Computed values

crystal & space group & system & method & remark & result \\
\hline
Pb$_2$O$_3$(001) slab & Pnma & 8.8 Å film & DFT-HSE06 & - & ionization energy 5.61 eV \\
BaZnCl$_4$(001) slab & Pbcn & 6.8 Å film & DFT-PBEsol & - & surface energy 0.16 J/m2 \\
YTa$_2$N$_4$ & Cmcm & As atom occupying a N lattice site (next to 3 Ta and 2 Y), 1 in 24 & DFT-r2SCAN & - & substitution energy 5.03 eV \\
ZrSn$_2$S$_4$Se$_2$ & C2/m & nanosheet, 2 layers & DFT (LDA) & - & ionization energy 6.45 eV \\
AgCu$_3$(110) slab & P4/mmm & 3.8 Å film & DFT-r2SCAN & doubtful & density of states within about 0.2 eV of the Fermi level 0.278 states/eV per atom \\
GaAl4P2Sb3 & Imm2 & neutral Sb vacancy (next to 4 Al), 30-atom cell & HSEsol & - & calculated widest gap near the Fermi level 0.460 eV; calculated gap between filled and empty levels 0.403 eV; net spin moment of the cell 1 μB; largest spin moment on one atom 0.152 μB \\
Li2BaSrBi2 & P-3m1 & (11-20) surface, 4.9 Å film & DFT-HSE06 & - & surface energy 0.53 J/m2 \\
PbMn2Br6 & - & I substituting for Br (next to 3 Mn) in a sheet, 1 in 18 & HSE03 & - & calculated widest gap near the Fermi level 3.880 eV; calculated gap between filled and empty levels 3.880 eV; net spin moment of the cell 30 μB; largest spin moment on one atom 4.573 μB \\